Simulation summary

crystal & space group & theory & remark & energy of formation [eV/atom] & experiment \\
\hline
Ba2LaNbO6 & C2/m & PBE+D3(BJ) & - & -3.09 & - \\
indium aluminum sulfide InAlS3 & #148 & DFT (PBEsol) & - & -0.85 & - \\
tungsten nitride WN & #194 & DFT (PBEsol) & - & -0.03 & WN (phase not stated): formation enthalpy = -24 kJ/mol, or -0.124 eV/atom \\
TiSi3O8 & #10 & rSCAN & doubtful: it includes the strain energy of another functional's geometry & -2.99 & - \\